First-principles data

compound & symmetry & theory & ΔE$_f$ [eV atom⁻¹] & measured \\
\hline
BaPd5 & P6/mmm & r²SCAN & -0.36 & - \\
RbTl$_2$TaS$_4$ & I$\bar{4}$2m, #121 & r²SCAN & -1.04 & - \\
TlIn$_3$Te$_6$ & Pm, #6 & r²SCAN & -0.29 & - \\
TiFeCo$_4$Si$_2$ & R$\bar{3}$m, #166 & r²SCAN & -0.53 & - \\
Ca$_2$Ir$_3$Si & R$\bar{3}$m, #166 & r²SCAN & -0.70 & - \\
MgRuF$_6$ & R$\bar{3}$, #148 & r²SCAN & -2.68 & - \\
Yb2PI & R-3m & r²SCAN & -1.60 & - \\
MnMg$_2$H$_6$ & I4/mmm, tetragonal & r²SCAN & -0.20 & - \\
TiRhAs & Pnma, #62 & r²SCAN & -0.96 & - \\
Bi$_2$Ge$_2$TeSe$_4$ & P$\bar{3}$m1, #164 & HSE06+D3 & -0.29 & - \\
TlVCl$_3$ & Pm$\bar{3}$m, #221 & r2SCAN+U & -1.43 & - \\
Li$_2$Mn$_3$O$_6$ & C2/m, #12 & r²SCAN & -2.14 & - \\
LiCdVF$_6$ & P$\bar{3}$1c, #163 & r2SCAN+U & -2.97 & - \\
K$_4$TiRuO$_6$ & Amm2, #38 & r²SCAN & -2.00 & - \\
AgMo6S8 & R-3 & r²SCAN & -0.75 & - \\
EuLi$_2$N$_2$ & P-3m1, trigonal & r²SCAN & -0.63 & - \\
calcium carbodiimide & R$\bar{3}$m, #166 & GGA-PBE & -0.88 & formation enthalpy = -350.6 kJ/mol, or -0.9084 eV/atom (F5_1, 298 K) \\
Y5Pd2Pb & I4/mcm & GGA-PBE & -0.65 & - \\
aragonite-type strontium carbonate & - & r²SCAN & -2.46 & formation enthalpy = -1220.1 kJ/mol, or -2.5291 eV/atom (298 K) \\
NaH$_5$TeO$_6$ & P1, #1 & r2SCAN+rVV10 & -1.23 & - \\
nickelic hydroxide & P1, #1 & r2SCAN+U+rVV10 & -1.03 & Ni(OH)3 (phase not stated): formation enthalpy = -162.1 kcal/mol, or -1.004 eV/atom (298 K) \\
CaBN & Cmcm, #63 & r²SCAN & -1.03 & - \\
Rb$_2$KMoF$_6$ & Fm$\bar{3}$m, #225 & r2SCAN+U & -2.99 & - \\
LiMn2Br6 & P1 & r2SCAN+rVV10 & -1.21 & - \\
LuPt & Pm$\bar{3}$m, #221 & GGA-PBE & -1.23 & LuPt (Pnma): formation enthalpy = -236.8 kJ/mol (298 K, high temperature calorimetry) \\
ScAlCO & R$\bar{3}$m, #166 & r²SCAN & -1.92 & - \\
LaPdAuSn$_2$ & P4/nmm, #129 & r²SCAN & -0.76 & - \\
ThCoC$_2$ & Amm2, #38 & r²SCAN & -0.33 & - \\
K$_4$Mo$_3$Re$_6$O$_{27}$ & P3m1, #156 & r²SCAN & -1.96 & - \\
FeCr$_3$O$_6$ & R$\bar{3}$, #148 & r2SCAN+U & -2.20 & - \\
Cs$_4$CoO$_3$ & Imm2, #44 & r²SCAN & -1.17 & - \\
CaCd$_2$As$_2$ & P$\bar{3}$m1, #164 & HSE & -0.69 & - \\